Computed values

clean W(110), one impact of a neutral 25 eV Xe atom, incident along the normal, on a line that passes 0.87 Å from W at the top and 0.84 Å from W 2.1 Å below the top, slab at 0 K, at the moment of the greatest force on the projectile; PBEsol on r2SCAN geometries (remark: not checked against measurements; one trajectory, not a mean); potential energy (relative to the slab at rest and the projectile far away) 12.32 eV